First-principles data

According to HSE06, polar orthorhombic (Pca21) HfO2 with Sc on 18.8% of the cation sites and compensating vacancies on 4.69% of the O sites (unstressed, one Hf26Sc6O61 special quasi-random structure, single-domain, long axis labelled 1, positive 3 along the polarization relative to the fluorite parent phase) (remark: not checked against measurements; the polar phase is strongly distorted; a more distorted form of the stress-free polar phase is lower) has an elastic tensor component C44 of 69 GPa, an elastic tensor component C55 of 43 GPa and an elastic tensor component C66 of 84 GPa.

According to ωB97M(2)//PBE0-D3(BJ), the gas-phase reaction NbO(OtBu)3 → NbO(OH)(OtBu)2 + Me2C=CH2 (remark: not checked against measurements) has an enthalpy of activation, ΔH‡, at T = 298 K for one step of 222.0 kJ/mol.

According to r²SCAN+rVV10, polar orthorhombic (Pca21) Hf0.5Zr0.5O2 with La on 3.12% of the cation sites, Al on 3.12% of the cation sites and compensating vacancies on 1.56% of the O sites (stress-free, one quasi-random Hf15Zr15LaAlO63 cell, lowest unconstrained path found for polarization reversal in 32 formula units) has a V‡ per cation site of 33.81 Å^3 and a computed energy band gap (at the transition state) of 4.19 eV.

At the transition-state theory on ωB97M-V//r²SCAN+rVV10 level, the reaction [C7H17NO2Si]H* + HfCl4 → [C7H17NO2Si]HfCl3* + HCl at a full inhibitor layer of (3-aminopropyl)triethoxysilane (bound by APTES + H* → SiC7H18NO2* + C2H6O; 1.4 per nm²), less one molecule per cell, on a-SiO2 with an OH site density of 4.1 sites/nm² (1.45 nm² slab cell, gas phase at 10 Pa) (remark: not checked against measurements; no saddle was found; one patch of a glass that a learned potential made; the products lie above the transition state; the slab has a lower form; with estimated vibrations) shows a base-10 logarithm of the per-site net rate in s⁻¹ at 150 °C, assuming no competing reactions of -14.9, a base-10 logarithm of the per-site net rate in s⁻¹ at 250 °C, assuming no competing reactions of -9.6 and a base-10 logarithm of the per-site net rate in s⁻¹ at 350 °C, assuming no competing reactions of -6.0.

At the CCSD(T)//ωB97X-D3(BJ) level, the gas-phase dissociative electron attachment e⁻ + H3PO3 → HOPHO2⁻ + H (parent molecule: phosphonic acid) (remark: not checked against measurements) shows a reaction threshold energy from thermochemistry at 0 K of 0.63 eV.

At the r2SCAN level, argutite (GeO2) shows an on-site force constant of O along the softest direction of 7.6 eV/Å², an intermediate principal value of the onsite force-constant tensor Φ_ii of the oxygen atom of 22.4 eV/Å² and an on-site force constant of O along the stiffest direction of 30.5 eV/Å².

At the DD-r²SCAN level, a substitutional scandium impurity at the lanthanum site (ScLa) in A-type La2O3 (energetically preferred configuration in each charge state) (remark: the supercell may bias an open shell's anisotropy; not checked against measurements) shows an algebraically smallest eigenvalue of P_ij, the elastic dipole tensor, in the +1 charge state with E_F at the valence-band edge (positive if the crystal expands) of -5.5 eV, a second-largest principal value of the elastic dipole tensor P_ij at q = +1 with the Fermi level at the valence band edge (positive sign for expansion) of -5.2 eV and a largest eigenvalue of the defect force-dipole tensor at charge +1, with the Fermi level at the valence band edge (positive when the defect expands the lattice) of 0.0 eV.

According to ωB97M-V without VV10//ωB97X-D3(BJ), gaseous MoCp(CO) (name: carbonyl(cyclopentadienyl)molybdenum) (remark: not checked against measurements; a ground state's spin is unsure) has a mean static electronic polarisability of 16.5 Å^3.

According to PBEsol on HSE06 geometries, the aluminum-indium pair (AlSi–InSi) in c-Si (charge -1, spin 1/2, about C3v symmetry, nucleus: Si with 4 Si at 2.35 to 2.36 Å, 7.92 Å from the atom with the most spin, mean of 3 alike) has a net spin within the atom's Voronoi cell of 0.014 electrons.

According to HSE06, V_O + N near the interface of a-HfO2 on a-InGa3Zn2O8 (0.2 Å into the a-HfO2 from interface 1) (remark: one site in one model; one charge is only metastable; the glass itself may hold the carrier; includes a wider rearrangement of the stack; its depth differs with its charge; this method missed its lab check) has an E_t − E_v (+2/+1), a-InGa3Zn2O8 of 3.35 eV and an E_t − E_v (+1/0), a-InGa3Zn2O8 of 3.29 eV.

According to PBE0-D3(BJ) on r²SCAN+rVV10 geometries, the reaction Si-F + HF → Si-F + HF of one molecule with one Si-F bond in fluorine-doped silicate glass (SiOF) with 7 at% F (Si36F8O68 supercell) (at one 1.58 Å bond picked for a low transition state, with the attacked Si bonded to F at 1.58, O at 1.60, O at 1.61 and O at 1.61 Å, and the leaving F to Si at 1.58 Å, the 2nd of 2 such) (remark: barely checked against measurements; the glass is a bond-switching model; probably about 0.2 eV too low, to judge by coupled cluster on molecules) has a transition state energy E_TS (referenced to the free gas and pristine glass) of 1.23 eV and an E_TS − E(lowest state of the molecule beside the bond) of 1.58 eV.

According to PBEsol on r²SCAN geometries, interstitial O (4.3 Å into the amorphous HfO2 from the electrode's outer plane; nearest its centre are O at 0.0 Å, Hf at 1.9 Å and Hf at 1.9 Å) in a stack of amorphous HfO2 capacitor with TiN(001) electrodes and 5.2 excess O atoms per nm² (remark: atoms' shifts narrowly missed their lab check; one small model of the interface; the stack has a lower, rebuilt form; includes a wider rearrangement of the stack; atoms move off their sites) has a Hf 4f ΔBE due to the defect (initial state, single atom, r = 3.6 Å from the defect centre) of -0.11 eV, a Hf 4f ΔBE due to the defect (initial state, single atom, r = 3.7 Å from the defect centre) of -0.15 eV and an O 1s ΔBE due to the defect (initial state, single atom, r = 3.7 Å from the defect centre) of -0.31 eV.

At the transition-state theory on optB88-vdW//r²SCAN+rVV10 level, the reaction SiMe3Cl → SiC3H9* + Cl* (SiMe3Cl = chlorotrimethylsilane) on a-Al2O3 with an OH site density of 7.2 sites/nm² (1.11 nm² slab cell, gas phase at 10 Pa) (remark: r2SCAN+rVV10 missed its lab check on sticking probabilities; one patch of a glass that a learned potential made; the product can fall back, so it assumes a further step that takes 1 s; the slab has a lower form; with estimated vibrations) shows a base-10 logarithm of the per-site net rate in s⁻¹ at 150 °C, assuming no competing reactions of -3.8, a base-10 logarithm of the per-site net rate in s⁻¹ at 250 °C, assuming no competing reactions of -5.8, a base-10 logarithm of the per-site net rate in s⁻¹ at 350 °C, assuming no competing reactions of -7.2 and a base-10 logarithm of the per-site net rate in s⁻¹ at 450 °C, assuming no competing reactions of -8.2.

According to r2SCAN, a Zn atom (bonded to 4 O and 1 H; to 4 O without the defect; 1.92 Å from the defect) at interstitial H (charge -1; as H on metal; nearest metals Zn at 1.6 Å, Zn at 1.9 Å, In at 2.5 Å, Zn at 2.7 Å and In at 2.8 Å) in amorphous InGaZnO4 (cooled at 3 K/ps) (remark: not checked against measurements; a learned potential made the glass; usually not the lowest form at this charge; includes a lasting rearrangement of the glass; without the cell's charged background, about 0.2 eV higher per unit of positive charge; with the core hole its sign may differ) has an initial-state Zn 1s core-level binding energy shift relative to the Zn average in the defect-free film of -0.04 eV and a Zn 1s binding energy shift in the initial-state approximation, relative to the same atom without the defect of 0.00 eV.

According to PBE0-D3(BJ)/SMD//B3LYP-D4 with 12 explicit outer waters, the reaction [RuF2(H2O)4]⁺ + F⁻ ⇌ [RuF3(H2O)3] + H2O in aqueous solution (remark: the same calculation in ωB97M-V/SMD missed its lab check; the method's mean absolute error on like measurements is 2.2 log units) has a binding constant expressed as log10 K at 25 °C of -1.8.

At the r²SCAN+rVV10 on rescaled rev-vdW-DF2 geometries level, the Ta_Al defect in the topmost plane of the Al-terminated (110) surface of Al3Ta (remark: the same calculation in rev-vdW-DF2 missed its lab check on pure metals) shows a Ta_Al defect formation energy with chemical potentials from solid Ta and solid Al of 2.26 eV and a segregation energy ΔE_seg referenced to a like site 5.3 Å beneath the surface (negative values favour this site) of 0.75 eV.

At the RPBE level, hcp-Ru STGB (10-11)[1-210] with F solute (1 solute atom per 0.66 nm²) (remark: only its sign in r2SCAN was checked against measurements) shows a Rice-Wang ΔW_sep per solute, no solute migration to a better surface site after cleavage (< 0 embrittling) of -3.21 eV.

At the HSE06 (partly with r²SCAN force constants) + T-matrix level, Y on Ga's site in β-Ga2O3 (space group C2/m) (octahedral Ga site, neutral) (remark: not checked against measurements) shows a frequency of resonant phonon scattering of 2.5 THz.

At the RPBE level, Ir self-diffusion along the Σ3 (112)[1-10] symmetric tilt grain boundary in fcc Ir (remark: the same calculation in r2SCAN missed its lab check) shows an iridium vacancy formation energy of 1.36 eV and a SIA formation energy of Ir of 3.74 eV.

At the HSE06 level, V_O + 2 F near the a-Al2O3/a-In3GaZn2O8 interface (0.4 Å into the a-Al2O3 from interface 1) (remark: one site in one model; a lower structure may be missing; not checked against measurements) shows a total binding energy with respect to 2 isolated F atoms (positive = stable), Fermi level at the a-In3GaZn2O8 valence band edge of 3.34 eV, an E_b relative to 2 free F atoms (positive if bound), E_F at midgap of a-In3GaZn2O8 of 5.60 eV and an E_b relative to 2 free F atoms (positive if bound), E_F at the CBM of a-In3GaZn2O8 of 7.87 eV.

At the LAK on r²SCAN geometries level, an In atom (bonded to 5 O and 1 H; to 5 O without the defect; 2.30 Å from the defect) at interstitial H (charge -1; as H on metal; nearest metals Zn at 1.6 Å, In at 2.3 Å, In at 2.6 Å, Ga at 3.4 Å and In at 3.6 Å) in amorphous In-Ga-Zn oxide (In:Ga:Zn = 2:2:1) (remark: such values missed their lab check, which had only other elements; a learned potential made the glass; usually not the lowest form at this charge) shows a ¹¹⁵In quadrupolar coupling constant C_Q of -202 MHz.

At the B2GP-PLYP-D3(BJ)//ωB97X-D3(BJ) level, the gas-phase dissociative ionization e⁻ + nBuNH2 → CH3CH2CH2CH2NH + H⁺ + 2 e⁻ (parent molecule: butylamine) (remark: this method's mean absolute error is over its lab check's limit) shows a reaction threshold energy from thermochemistry at 0 K of 17.69 eV.

At the TASK level, interstitial H near the interface of Si3N4 on the polar faces of GaN (in a-Si3N4, 0.9 Å from the Si3N4/GaN(000-1) interface (N face, interface 2), bound to 1 N for q = +1 and 1 Si for q = -1) (remark: one site in one model; the same calculation in HSE06 missed its lab check) shows a U_eff (q = 0) of -3.83 eV.

According to transition-state theory on r²SCAN+rVV10, the reaction [C2H3O2]* + MoCl5 → Cl* + [C2H3O2]MoCl4* at a full inhibitor layer of acetic acid (bound by AcOH + OH* → C2H3O2* + H2O; 4.5 per nm²) on hydroxylated m-ZrO2(-111), bridging OH coverage 4.5 nm⁻² (1.33 nm² slab cell, gas phase at 10 Pa) (remark: not checked against measurements; an unconfirmed saddle; in the adsorbed product the ligand only bridges to the surface; other bonds change too; the product can fall back, so it assumes a further step that takes 1 s; with estimated vibrations) has a base-10 logarithm of the per-site net rate in s⁻¹ at 250 °C, assuming no competing reactions of -5.3, a base-10 logarithm of the per-site net rate in s⁻¹ at 400 °C, assuming no competing reactions of -7.3 and a base-10 logarithm of the per-site net rate in s⁻¹ at 550 °C, assuming no competing reactions of -8.5.